Computed values

We ran rev-vdW-DF2//r2SCAN+rVV10 on the ligand transfer Cl* + Htfac → tfac* + HCl (tfac = trifluoroacetylacetonate), which hands tfac to a top Cu atom (originally bonded to 3 Cl) on CuCl(110) facet (in-plane supercell area: 1.60 nm2) (remark: not checked against measurements; includes a rearrangement after desorption; the whole slab distorted, so it may not be the real surface) and found that its desorption energy of the product molecule is -0.52 eV.
We ran rev-vdW-DF2//r2SCAN+rVV10 on the etch step *NiCl + *Cl → NiCl2(g) (the Ni is an adatom, and takes Cl from the terrace) on Ni(111) with 4.8×10¹⁴ cm⁻² Cl adsorbed on the terrace (in-plane supercell area: 0.83 nm2) (remark: not checked against measurements; the open-shell product is less sure) and found that its desorption energy of the product molecule is 2.78 eV and its desorption energy of the gas-phase product from its most stable adsorbed configuration found is 3.01 eV.
We ran r2SCAN+rVV10 on the etch step (*N)2(*NH)SiF + HF(g) + H2O(g) → (*N)(*NH)SiF2 + *NH + H2O(g) (HF breaking the Si-N back bond (to *N), with H2O as the proton's relay) on β-Si3N4(0001) with 6.0 × 10^14 cm⁻² NH2 and 6.0 × 10^14 cm⁻² NH (in-plane supercell area: 1.50 nm2) (remark: not checked against measurements; a better way to the gas may need less) and found that its desorption energy of the product molecule is 0.48 eV.
We ran r2SCAN+rVV10 on the etch step (*O)3SiCl + HF(g) + NH3(g) → (*O)2SiClF + *OH + NH3(g) (HF breaking the Si-O back bond, with NH3 as the proton's relay) on α-cristobalite SiO2(101) with 4.9 Cl per nm² (1.63 nm² cell) (remark: not checked against measurements; a better way to the gas may need less) and found that its desorption energy E_des of the volatile product is 0.69 eV.
We ran rev-vdW-DF2//r2SCAN+rVV10 on the etch step *Zn + *SH + HCl(g) → *Zn-Cl + H2S(g) (HCl turning SH into H2S; once the site has reacted with 1 HCl) on bare zinc-blende ZnS(110) (1.22 nm² cell) (remark: not checked against measurements; a better way to the gas may need less; the product is barely a minimum) and found that its desorption energy of the product molecule is 0.14 eV.
When the etch step *Al + *NH2 + HCl(g) → *Al-Cl + NH3(g) (HCl turning NH2 into NH3; once the site has reacted with 1 HCl) on AlN(10-10) with each surface Al terminated by one F and each surface N by one H (lateral cell size: 0.93 nm²) is calculated with rev-vdW-DF2//r2SCAN+rVV10 (remark: not checked against measurements; includes a rearrangement after desorption; includes the relief of any strain from the step before), the desorption energy E_des of the volatile product is -0.19 eV.
When the etch step *Ga + *PH2 + HCl(g) → *Ga-Cl + PH3(g) (HCl turning PH2 into PH3; once the site has reacted with 2 HCl) on bare GaP(110) (1.25 nm² cell) is calculated with HSE06-D3(BJ)//r2SCAN+rVV10 (remark: not checked against measurements; a better way to the gas may need less), the desorption energy of the product molecule is 1.20 eV.
We ran r2SCAN+rVV10 on the reaction O-H* + O-Ti(NMe2)3* → (O)2Ti(NMe2)2* + HNMe2 (later ligand exchange; following O-H* + Ti(NMe2)4 → O-Ti(NMe2)3* + HNMe2; the grafted Ti is bonded to one O and one OH of the surface) on hydroxylated hexagonal La2O3(0001), with 10.0 OH per nm² (1.20 nm² cell) (remark: not checked against measurements; includes a rearrangement after desorption; other bonds change too) and found that its desorption energy E_des (gaseous product) is 0.00 eV.
We ran HSE06-D3(BJ)//r2SCAN+rVV10 on the etch step *W + *OH + HF(g) → *W-F + H2O(g) (HF turning OH into H2O; once the site has reacted with 1 HF) on WO3(001) (monoclinic phase, bare surface) (in-plane supercell area: 1.08 nm2) (remark: not checked against measurements; a better way to the gas may need less) and found that its desorption energy of the product molecule is 2.02 eV.
We ran RPBE//r2SCAN+rVV10 on the reaction Si-H* + Al(acac)3 → Si-Al(acac)2* + Hacac (ligand exchange on a hydrogen-ended surface) on Si(100)-(2×1):H (one H per dimer atom) (computational cell spanning 1.18 nm^2) (remark: not checked against measurements; includes a rearrangement after desorption) and found that its desorption energy of the gaseous byproduct is -1.36 eV.
We ran r2SCAN+rVV10 on the etch step (*Ge)2(*GeH)Ge(SH) + HF(g) + H2O(g) → (*Ge)(*GeH)GeF(SH) + *GeH + H2O(g) (HF breaking the Ge-Ge back bond, with H2O as the proton's relay) on half-SH, half-H terminated Ge(100)-(2×1) surface (one of each per dimer, every SH on the same side of the row) (site atom Ge initially bonded to S (2.26 Å) and three Ge (2.45, 2.46, 2.50 Å), 1.28 nm² supercell) (remark: not checked against measurements; a better way to the gas may need less) and found that its desorption energy of the product molecule is 0.51 eV.
When the reaction O-Ta(NtBu)(NEt2)2* + H2O → O-Ta(NtBu)(NEt2)(OH)* + HNEt2 (co-reactant's ligand exchange; following O-H* + Ta(NtBu)(NEt2)3 → O-Ta(NtBu)(NEt2)2* + HNEt2; the grafted Ta is bonded to one O and two OH of the surface) on hydroxylated α-phase Al2O3(0001) at 15.3 bridging OH per nm² (computational cell spanning 1.37 nm^2) is calculated with r2SCAN+rVV10 (remark: not checked against measurements; includes a rearrangement after desorption), the desorption energy of the gaseous byproduct is -0.22 eV.
When the reaction O-H* + SiH3(NiPr2) → O-SiH3* + HNiPr2 (first ligand exchange) on 4H-SiC(0001) with 1 ML OH (one per top Si atom) (0.98 nm² simulation cell) is calculated with HSE06-D3(BJ)//r2SCAN+rVV10 (remark: not checked against measurements; includes a rearrangement after desorption; on the hexagonally stacked one of this polytype's two terraces; the by-product is still bonded), the desorption energy E_des (gaseous product) is -0.26 eV.
We ran RPBE//r2SCAN+rVV10 on the ligand transfer Cl* + H(Me2amd) → Me2amd* + HCl (Me2amd = N,N'-dimethylacetamidinate), which hands Me2amd to a top Ga atom (originally bonded to 3 N and 2 Cl) on GaN(0001):Cl (3 Cl per 4 top Ga) (in-plane supercell area: 1.05 nm2) (remark: not checked against measurements; includes a rearrangement after desorption; the polar slab has an unscreened field) and found that its desorption energy of the product molecule is -1.33 eV.
When the etch step *Ta + *OH + HF(g) → *Ta-F + H2O(g) (HF turning OH into H2O) on OH-functionalized amorphous Ta2O5 at 4.7 OH/nm² (initial Ta coordination: O at 1.90, O at 1.90, O at 1.90, O at 2.04, O at 2.09, O at 2.10 Å, lateral cell area 1.27 nm²) is calculated with r2SCAN+rVV10 (remark: not checked against measurements; a better way to the gas may need less; one patch of a glass that a learned potential made; the surface is metastable, as it has a lower form), the desorption energy E_des of the volatile product is 1.32 eV.
When the reaction O-SiH(NMe2)2* + H2O → O-SiH(NMe2)(OH)* + HNMe2 (co-reactant's ligand exchange; following O-H* + SiH(NMe2)3 → O-SiH(NMe2)2* + HNMe2; the grafted Si is bonded to one O of the surface) on hydroxylated monoclinic HfO2(-111), with 2.3 terminal OH and 2.3 bridging OH per nm² (1.31 nm² cell) is calculated with rev-vdW-DF2//r2SCAN+rVV10 (remark: not checked against measurements; includes a rearrangement after desorption; the by-product is still bonded), the desorption energy of the gaseous byproduct is -0.24 eV.
When the etch step *Zr + *OH + HCl(g) → *Zr-Cl + H2O(g) (HCl turning OH into H2O; once the site has reacted with 1 HCl) on clean (001) face of ZrO2 in the monoclinic phase (lateral cell size: 1.07 nm²) is calculated with RPBE//r2SCAN+rVV10 (remark: not checked against measurements; includes a rearrangement after desorption; the reference surface relaxed to a lower form; the surface is metastable, as it has a lower form), the desorption energy E_des of the volatile product is -0.34 eV.